cesium orthoborate (space group #176) by HSE06 -> theoretical energy gap 1.97 eV
AgCuF₆ (space group #149), sheared by +2.4% between the [11-20] and [1-100] axes by r²SCAN -> magnetization M 0.00 Bohr magnetons per atom
ordered In₀.₂₅Al₀.₇₅Te (space group #186) by HSE06+D3(BJ) -> theoretical energy gap 1.13 eV
NaAuF₆ (space group #166), under 1.5 GPa by SCAN -> theoretical energy gap 2.83 eV
Ca₂La₄Hf₂ON (space group #139) by r²SCAN (remark: without LO-TO splitting) -> highest phonon wavenumber at q = 0 (without LO–TO splitting) 408 cm^-1
cerium oxyselenide (space group #164) by r²SCAN -> volume per atom 19.7 Å^3/atom
La₂PdAgGe₂ (space group #187) by r²SCAN -> DOS within ~0.2 eV of EF 0.528 states/eV per atom, intraband plasma frequency ωp (isotropic average) 3.028 eV, free-carrier plasma energy in the ab plane 3.641 eV, Drude plasma frequency for light polarized along c 0.996 eV, orientationally averaged ρλ figure of merit 27.66 10⁻¹⁶ Ω m², in-plane ρλ product 19.19 10⁻¹⁶ Ω m²
CdZn3Se2Te2 (space group Cm), +1.2% biaxial strain in the (001) plane by HSE06 -> unit-cell parameter a 15.98 Å, lattice constant b 4.311 Å, lattice parameter c 7.357 Å, mass density 5.382 g/cm³, average distance from each atom to its closest neighbor 2.549 Å, shortest Cd nearest-neighbour distance 2.668 Å
AlBP2 (space group Pmc21) by SOGGA11-X -> theoretical energy gap 2.83 eV
Ta8ZrNb3 (space group C2/m) by r²SCAN -> theoretical energy gap 0.00 eV
YHBrI (space group #186), under 3 GPa by evGW@r2SCAN -> theoretical energy gap 5.16 eV
NbPtGa (space group F-43m) by PET-OMAD-S (machine-learned potential) -> ΔHf -0.57 eV atom⁻¹